crystal, system, method, d(Co–C) at the TS (bond cleaved) [Å], "νi(TS), lower bound [1/cm]"
uncovered Al(111) surface, "reaction Co(C5H5)(CO)* → Co(C5H5)* + CO* (further dissociation; following CoCp(CO)2 → Co(C5H5)(CO)* + CO*; the grafted Co is bonded to three Al of the surface), 1.10 nm² supercell", r²SCAN+rVV10, 2.56, 144